| Formula | Space group | Method | Energy of mixing from In2S3 and In2Se3 in the Cm structure [meV/atom] |
|---|---|---|---|
| ordered In2Se0.5S2.5 | Cm, monoclinic | r2SCAN+D3(BJ)-ATM | 3.652 |